Simulation summary

Crystal, Space group, Theory, Result
Li6CrBr8, I4/mmm, r²SCAN+U shifted to the HSE06 gap, n∞ 1.79; electronic part of the relative permittivity (εel) 3.22; 589 nm refractive index 1.83; birefringence Δn at long wavelengths 0.020; birefringence (λ = 589 nm) 0.015; energy at which direct absorption first reaches 1 per micrometre 2.73 eV
C32H22CuN8O4S4, P1, r²SCAN+rVV10, copper 3d occupation number per atom 9.5; normalized first moment of the occupied Cu 3d projected density of states about the VBM -3.02 eV; carbon 2p occupation number per atom 2.5; normalized first moment of the occupied C 2p projected density of states about the VBM -6.23 eV; oxygen 2p occupation number per atom 4.3; normalized first moment of the occupied O 2p projected density of states about the VBM -5.12 eV
MgHgSe2, I-42d, HSE, theoretical band gap 1.69 eV
Sr4PdO6, R-3c, HSE, theoretical band gap 3.32 eV
Ba8Zr3Sb4O24, I4/mmm, r²SCAN, antimony 5p occupation number per atom 1.1; normalized first moment of the occupied Sb 5p projected density of states about the VBM -4.29 eV; oxygen 2p occupation number per atom 5.1; normalized first moment of the occupied O 2p projected density of states about the VBM -1.84 eV
Zr9Zn4O3, P63/mmc, r²SCAN, Zr 4d projected DOS at the Fermi level (states/eV per Zr atom) 0.76; Zn 3d projected DOS at the Fermi level (states/eV per Zn atom) 0.014; O 2p projected DOS at the Fermi level (states/eV per O atom) 0.032
La2YFeBi, P4/mmm, r²SCAN+rVV10, DOS at EF 0.68 per eV per atom
Rh2CuGa, Fm-3m, r²SCAN, elastic constant C11 281 GPa; elastic constant C12 184 GPa; elastic constant C44 121 GPa